| Compound | Symmetry | Theory | Result |
|---|---|---|---|
| C₁₄H₁₀CdN₁₂S₂ | C2/c, #15 | r2SCAN+rVV10 | field gradient Vzz (Cd) -3.06 ×10²¹ V/m²; field gradient's asymmetry (Cd) 0.88; field gradient Vzz (S) 20.9 ×10²¹ V/m²; field gradient's asymmetry (S) 0.22; quadrupole coupling size (S) 35.1 MHz; highest NQR line (S) 17.7 MHz |
| Sc₂GaAlC (scandium gallium aluminum carbide) | P4/mmm, #123 | r2SCAN | mean Bader basin volume (Sc) 11.1 Å³; mean Bader basin volume (Ga) 29.6 Å³; mean Bader basin volume (Al) 9.9 Å³; mean Bader basin volume (C) 18.4 Å³ |